Calculated properties

crystal  system  functional  remark  e²qQ/h of ⁴⁷Ti [MHz]
rutile (titanium dioxide)  cobalt substitutional on titanium, charge +1, spin 1, about C1 symmetry, nucleus: Ti with 6 O at 1.82 to 2.17 Å, 2.17 Å from the atom with the most spin  DD-PBE0 on HSE06 geometries  not checked against measurements; this charge is never the stable one; the sign means little, as η is near 1  25.4